formula & symmetry & case & theory & average transverse strain [%] \\
\hline
BiNbO$_{8}$Si$_{2}$ & I$\bar{4}$m2, #119 & +1.5% uniaxial strain parallel to [001] & PBE & -0.476 \\